Computed values

Calculations on Mg2Cu3S4Te (space group R3m) (+1.5% uniaxial strain along [0001]) with DFT (PBEsol) (remark: without LO-TO splitting) yield a top zone-centre optical mode of 397 cm⁻¹.
With r2SCAN meta-GGA, we obtain for Sr2ZrTiO6 (space group Pm) (remark: without LO-TO splitting) a top zone-centre optical mode of 834 cm⁻¹.
With r2SCAN meta-GGA, we obtain for monoclinic tungsten trioxide (space group P2_1/c) (-3% uniaxial strain along [100], other dimensions held) (remark: without LO-TO splitting) a top zone-centre optical mode of 1073 cm⁻¹.
Calculations on In4BAs4Sb (space group R3m) with PET-OMat-S (machine-learned potential) (remark: without LO-TO splitting) yield a top zone-centre optical mode of 570 cm⁻¹.
With r2SCAN meta-GGA, we obtain for Ti4Pt4In2BiSb (space group I-4) (remark: without LO-TO splitting) a top zone-centre optical mode of 259 cm⁻¹.
Calculations on HfAu4Ag (space group C2/m) with DFT (PBEsol) (remark: without LO-TO splitting) yield a top zone-centre optical mode of 150 cm⁻¹.
Calculations on In3Ga2P4Sb (space group R3m) (+1.6% biaxial strain in the (0001) plane) with DFT (PBEsol) (remark: without LO-TO splitting) yield a top zone-centre optical mode of 347 cm⁻¹.
With SevenNet-l3i5 (machine-learned potential), we obtain for BaPbZnO2Br2 (space group Cm) (remark: without LO-TO splitting) a top zone-centre optical mode of 613 cm⁻¹.